Computed values

When Li₂Pb₂CuB₄O₁₀ (space group C2/c, no. 15) is calculated with DFT-r2SCAN, the magnitude of the spin contribution to the copper magnetic moment in the presence of SOC is 0.68 μ_B.

When LiZnP3O9 (space group P212121) is calculated with DFT-r2SCAN, the elastic constant C11 is 158 GPa, the elastic constant C12 is 65.9 GPa, the elastic constant C13 is 58.4 GPa, the elastic constant C22 is 146 GPa, the elastic constant C23 is 47.9 GPa and the elastic constant C33 is 134 GPa.

When TaNbSe (space group P4/nmm) is calculated with DFT-HSE06, the calculated band-gap energy is 0.0 eV.

When CoIr₃ (space group P-6m2, no. 187) is calculated with DFT-r2SCAN, the magnitude of the spin contribution to the cobalt magnetic moment in the presence of SOC is 2.12 μ_B.

We ran r²SCAN+rVV10 on NaTlBa₂Br₆ (space group R3, no. 146) and found that its in-plane electron effective mass m*_ab is 1.0 m0 and its electron m* (∥ c) is 3.9 m0.

When cubic YOF (space group F-43m) is calculated with DFT-r2SCAN, the ∂E_g/∂p is 24.0 meV/GPa, the calculated ∂E_g/∂(ln V) is -3.73 eV, the calculated a_V (lowest direct gap) is -3.90 eV and the incompressibility K is 156 GPa.

When LiLaSiO₄ (space group P2₁/c, no. 14) is calculated with DFT-r2SCAN, the electron effective mass m_n* (density of states) is 0.87 m0, the effective density of states in the conduction band at room temperature is 2e+19 per cm³, the energy offset of the second conduction band from the first is 0.35 eV, the hole effective mass m_p* is 3.0 m0, the m_h* (DOS) is 3.6 m0 and the effective density of states at the valence band edge at room temperature is 1.7e+20 per cm³.

We ran DFT-r2SCAN on Bi₂MgMnS₄Br₂ (space group C2/m, no. 12) and found that its average Bader charge of Bi is 1.37 e, its average Bader charge of Mg is 1.71 e, its average Bader charge of Mn is 1.30 e, its average Bader charge of S is -1.03 e and its average Bader charge of Br is -0.81 e.

When Sr₂NCl (space group R-3m, no. 166) is calculated with r²SCAN shifted to the HSE06 gap, the zero-frequency electronic refractive index is 2.05, the ion-clamped dielectric constant is 4.20, the optical constant n at 589 nm is 2.15, the long-wavelength refractive-index anisotropy is 0.006, the birefringence at a wavelength of 589 nm is 0.004 and the Abbe's number is 12.

When SrSeO₃ (space group P1, no. 1) is calculated with DFT-r2SCAN, the mean atoms-in-molecules (AIM) basin volume for Sr is 17.4 Å^3, the mean atoms-in-molecules (AIM) basin volume for Se is 18.9 Å^3 and the mean atoms-in-molecules (AIM) basin volume for O is 17.3 Å^3.

When Rb2LaGaO4 (space group I-4) is calculated with DFT-r2SCAN, the in-plane electron effective mass m*_ab is 0.50 m0 and the electron m* (∥ c) is 0.45 m0.

We ran r²SCAN shifted to the HSE06 gap on TlAcO₃ (space group P2₁/m, no. 11) and found that its calculated absorption onset relative to the band gap is 0.44 eV, its direct-transition absorption onset at α = 10 × 10⁴ cm⁻¹ is 3.41 eV, its direct optical absorption coefficient α at λ = 589 nm is 0.00 per μm and its theoretical maximum power conversion efficiency of a 0.5 μm thick solar cell from direct absorption is 5.4 %.

We ran r²SCAN+rVV10 on BaCaPdAl (space group R3m, no. 160) and found that its mean atoms-in-molecules (AIM) basin volume for Ba is 41.0 Å^3, its mean atoms-in-molecules (AIM) basin volume for Ca is 30.5 Å^3, its mean atoms-in-molecules (AIM) basin volume for Pd is 41.0 Å^3 and its mean atoms-in-molecules (AIM) basin volume for Al is 20.2 Å^3.

When the 119Sn Mössbauer parameters of Fe₅Sn (space group P-3m1, no. 164) is calculated with DFT-r2SCAN, the tin isomer shift referenced to SnO₂ or CaSnO₃ is 1.38 mm/s, the Mössbauer quadrupole splitting of tin is 0.15 mm/s, the electric field gradient V_zz at Sn is -1.84 ×10²¹ V/m² and the quadrupole asymmetry parameter for tin is 0.00.

When olivine Mn₂GeS₄ is calculated with DFT-r2SCAN, the electron effective mass along [010] is 0.90 m0, the electron m* (∥ c) is 1.5 m0 and the electron effective mass along [100] is 4.5 m0.

We ran DFT-HSE06 on Rb₃SmTb₂S₆ (space group C2/m, no. 12) (remark: 4f levels left out) and found that its calculated band-gap energy is 3.2 eV.